First-principles data

According to ωB97X-D3(BJ), gaseous BaI2⁺ (doublet, rearranged, cation of: barium diiodide) has a shortest Ba–I interatomic distance of 3.049 Å and an I–Ba–I angle of 62 degrees.